Simulation summary

When monoclinic AlBrI2 (space group Cm, #8) is calculated with DFT-LDA (remark: without LO-TO splitting), the maximum zone-center phonon frequency (no LO-TO splitting) is 432 cm-1.